Simulation summary

HSE06 hybrid DFT run on α-Sr3(PO4)2, missing strontium atom, 6c (0, 0, 0.21) finished: transition level ε(0/-) measured from the VBM = 0.74 eV, transition level ε(0/-) measured down from the CBM = 6.70 eV, transition level ε(-/2-) measured from the VBM = 0.88 eV, transition level ε(-/2-) measured down from the CBM = 6.56 eV